PBE0 gives B5N3PAs (space group Imm2) (at 6 GPa) a calculated energy band gap of 1.98 eV. HSE06 predicts that MgCd2S2Te (space group Imm2, #44) has a formation enthalpy of -0.91 eV/atom.